| Crystal | System | Functional | Remark | Result |
|---|---|---|---|---|
| Mo(CO)6 adsorbed on GaN(0001), with OH on three in four of the top Ga atoms and H2O on the rest | coverage 0.95 per nm², intact | r²SCAN+rVV10 | not checked against measurements; the slab has an unscreened polarization field; the surface is metastable, as it has a lower form | ΔE_ads (negative means binding) -0.44 eV |
| H2 adsorbed on bare GaAs(110) | coverage 0.74 per nm², intact | rev-vdW-DF2//r²SCAN+rVV10 | the same calculation in r2SCAN+rVV10 missed its lab check | ΔE_ads (negative means binding) -0.06 eV |
| CH3 adsorbed on Ru(10-15) precovered with 1.2 dmbd per nm² | 1.69 nm² cell, dmbd: 2,3-dimethylbutadiene | rev-vdW-DF2 | this method missed its lab check on clean surfaces | binding energy to the surface (negative if bound) -2.64 eV |
| C2H4 adsorbed on bare Si0.5Ge0.5(100), with buckled dimers (p(2×2)) | coverage 0.82 per nm², intact | rev-vdW-DF2//r²SCAN+rVV10 | the same calculation in r2SCAN+rVV10 missed its lab check; one random arrangement of the alloy | ΔE_ads (negative means binding) -1.43 eV |